| Compound | Symmetry | Case | Method | Remark | Near-Fermi-level density of states (DOS, window half-width ≈ 0.4 eV) [states/eV per atom] |
|---|---|---|---|---|---|
| Y8SiAs4S3 | R-3m | Bi substituting for As (site 1 of 2), 1 in 8 | r²SCAN | - | 0.232 |
| Ca5 Li1 | P1̄, triclinic | - | r2SCAN+SOC | doubtful | 1.086 |